At the r2SCAN-D4/SMD//B3LYP-D4 level, the aqueous etch step in which water breaks the Si-H bond of Si(SiH₃)(OH)₂-H (cluster model for silicon) with the aid of H₃PO₄ (extra explicit waters: 3, etchant: 1 M, mechanism: associative) (remark: this method missed its lab check) shows a Gibbs energy of the reactant complex relative to the separated reactants (25 °C) of 4.3 kJ/mol, a Gibbs energy of the intermediate relative to the separated reactants (adduct, 25 °C) of 73.3 kJ/mol, a Gibbs energy of the second transition state relative to the separated reactants (Si-H breaks and H transfer, 25 °C) of 65.4 kJ/mol and a Gibbs energy of the product complex relative to the separated reactants (25 °C) of -79.2 kJ/mol.
At the DFT (PBEsol) level, the band of the C-H stretch of CH3 bonded to N (the 3rd highest in wavenumber of 3 such; 6 modes per cell) at the reacting site after the step O-H* + Hf(NMe2)4 → O-Hf(NMe2)3* + HNMe2 on hydroxylated MgO(111), with 13.1 bridging OH per nm² (0.9 nm² cell) (remark: not checked against measurements; the product may have lower forms) shows an infrared intensity (per cell, field normal to the surface) of 9.9 km/mol.
At the DFT (r2SCAN) level, a Zn atom (bonded to 4 O; 3.56 Å from the defect) at an O vacancy (charge 0; the missing O was bonded to 2 In and 1 Zn; nearest metals Zn at 1.2 Å, In at 1.9 Å, In at 2.1 Å, Zn at 3.2 Å and Zn at 3.4 Å) in non-crystalline In-Zn oxide of metal composition In:Zn = 1:3 (remark: not checked against measurements; a learned potential made the glass; with the core hole its sign may differ) shows an initial-state Zn 1s binding-energy shift (relative to its element's mean in the defect-free film) of 0.31 eV and an initial-state Zn 1s binding-energy shift (relative to the same atom without the defect) of -0.01 eV.
At the hybrid DFT (HSE06) level, an O vacancy with added 2 H near the interface of amorphous SiO2 on amorphous InGaZnO4 (6.3 Å into the amorphous InGaZnO4 from interface 2) (remark: one site in one model; an unsure charge correction; a lower structure may be missing; the passivant doesn't stay bonded at the defect; includes a wider rearrangement of the stack; its depth differs with its charge; not checked against measurements) shows a passivation reaction energy (negative if exothermic) exchanging atoms with H2 molecules (Fermi level at mid-gap of amorphous InGaZnO4) of -3.65 eV.
At the r2SCAN+rVV10//rev-vdW-DF2 level, N₂O(ad) on an Ir(111) slab preloaded with 1.9 C5H4Et groups per nm² (supercell area of 1.61 nm²) (remark: the same calculation in rev-vdW-DF2 missed its lab check on clean surfaces; the clean surface's cell may differ in width) shows a change in adsorption energy from the clean surface (positive if weaker) of -0.30 eV.
According to HSE06 on r2SCAN geometries, GaN (P63mc) with Mn on 2.78% of the Ga sites (1.2×10²¹ cm⁻³) (periodic array of neutral dopants, at the undoped r2SCAN lattice, site symmetry 3m, no spin-orbit coupling) (remark: not checked against measurements) has a shift of the valence band edge on doping (aligned at the host's cores) of -0.083 eV, a spectral weight kept by the valence band edge of 79 %, a share of the valence band edge on Mn of 1.3 %, a spin splitting of the valence band edge (minority minus majority) of 0.057 eV, a shift of the conduction band edge on doping (aligned at the host's cores) of 0.049 eV and a spectral weight kept by the conduction band edge of 99 %.
According to r2SCAN+rVV10, the band of the antisymmetric Hf-O stretch of OH bonded to Hf (mixed with the bend of OH bonded to Hf; the higher in wavenumber of 2 such; one mode per cell) at the reacting site before the step O-H* + O-Hf(OH)3* → (O)2Hf(OH)2* + H2O (earlier: HfCl4 binds at O-H and loses Cl as HCl, then H2O replaces the grafted group's Cl with OH, releasing HCl (three times)) on hydroxylated alpha-Al₂O₃ (0001) carrying 15.3 × 10¹⁴ bridging OH/cm² (1.4 nm² surface cell) (remark: such values missed their lab check in r2SCAN+rVV10) has a harmonic wavenumber of 580 cm-1.
At the HSE06 at r2SCAN's lattice level, silicon incorporated on the hafnium sublattice complexed with strontium incorporated on the hafnium sublattice in HZO (space group Pc) (polar orthorhombic phase, Hf and Zr in alternate (001) planes, charge -2, C1 symmetry, local vibrational mode: the highest of 3) (remark: its lab check passed, but had no case like this) shows a harmonic wavenumber of 891 cm-1.
According to LAK on r2SCAN geometries, a Ga atom (bonded to 4 O; 3.36 Å from the defect) at an O vacancy holding one H (charge +1; as H on metal; the missing O was bonded to 3 Ga; nearest metals Ga at 1.9 Å, Ga at 1.9 Å, Ga at 2.2 Å, Ga at 3.2 Å and Ga at 3.4 Å) in glassy Ga₂O₃ (remark: such values missed their lab check; a learned potential made the glass) has a quadrupole coupling C_Q of ⁷¹Ga of 21.0 MHz.
At the DFT (r2SCAN) level, vacancy-mediated migration of bismuth in niobium monocarbide (space group Fm-3m) (C-site species + V_C pair, chemical-potential range cut off by elemental precipitation or spontaneous vacancies, stability against other compounds not imposed) (remark: this method missed its lab check; diffusion in real samples may be far faster) shows an activation energy of diffusion with equilibrium vacancies (Nb-rich) of 3.37 eV and an activation energy of diffusion with equilibrium vacancies (C-rich) of 3.44 eV.
At the r2SCAN+rVV10 level, the band of the antisymmetric N-H stretch of hydrogen-bonded NH2 bonded to Hf and Si (one mode per cell) at the reacting site before the step N-HfCl3* + N2H4 → N-HfCl2(NHNH2)* + HCl (earlier: HfCl4 binds at N-H and loses Cl as HCl) on NH₂/NH-terminated β-Si₃N₄(0001) (6.0 NH₂ nm⁻², 6.0 NH nm⁻²) (1.5 nm² surface cell) shows a mean length of the stretching bonds of 1.019 Å, a Cartesian force constant between the bond's two atoms (along the bond) of 38.7 eV/Å² and a hydrogen-bond length from H to N of 2.11 Å.
According to B3LYP-D4/C-PCM, the reaction of the HF₂⁻ anion with Ge(OH)₃–OGe(OH)₃ (model compound for GeO₂) that cleaves the Ge–O linkage in water (extra explicit waters: 4, etchant: 1 M, mechanism: associative) (remark: this method missed its lab check) has a Gibbs energy rise at 25 °C (between the two points that set ωB97M-V's barrier) of 5.8 kJ/mol.
At the r2SCAN+rVV10 level, a gain peak (mostly the bend of OH bonded to Hf and Si) in the infrared difference spectrum (after less before, reacting groups only, field normal to the surface, 20 cm-1 line width) of the step O-HfCl3* + H2 → O-HfHCl2* + HCl (earlier: HfCl4 binds at O-H and loses Cl as HCl) on alpha-cristobalite SiO₂ (101) surface carrying 4.9 × 10¹⁴ single silanols/cm² (1.6 nm² surface cell) (remark: not checked against measurements; the product may have lower forms) shows an infrared intensity gained (per cell, as that of one line of the same height) of 140 km/mol.
According to r2SCAN + one-dimensional multiphonon theory with HSE06 coupling, Sb on Si's site in Si2N2O (space group Cmc21) (net spin 0 μB at charge +1 and 1 μB at charge 0) (remark: such values missed their lab check badly, and real capture can be far faster) has a direct multiphonon capture cross-section at 300 K (hole capture at charge 0) of 7.1e-17 cm².
According to DFT (r2SCAN), a Ga atom (neighbours O at 1.82, 1.83 and 1.84 Å; nearest metal Zn at 2.82 Å; 1.81 Å from the defect) with the most spin in its sphere at an O vacancy with one H 3.4 Å away (charge 0; as H on metal; the missing O was bonded to 1 Ga and 3 Zn; the metals nearest to the vacant site are Zn at 1.8 Å, Ga at 1.8 Å, Zn at 2.9 Å, Zn at 3.4 Å and Zn at 3.4 Å) in amorphous In-Ga-Zn-O (In:Ga:Zn = 1:1:2) (remark: not checked against measurements; a learned potential made the glass; this method's Ga and In couplings were 30 to 70% too small in two measured radicals; the isotropic part lacks core polarization; this form is never the stable one in HSE06) has an isotropic ⁶⁹Ga hyperfine coupling of 914 MHz, a principal ⁶⁹Ga hyperfine value (smallest in size) of 855 MHz, a principal ⁶⁹Ga hyperfine value (middle in size) of 859 MHz and a principal ⁶⁹Ga hyperfine value (largest in size) of 1028 MHz.
According to hybrid DFT (HSE06), N_O with added H near the a-Al₂O₃/a-InGaZnO₄ interface (6.6 Å into the a-InGaZnO₄ from interface 2) (remark: one site in one model; includes a wider rearrangement of the stack; its depth differs with its charge; not checked against measurements) has a binding energy (positive if bound) relative to a free H atom (charge +1 before and after) of 3.97 eV.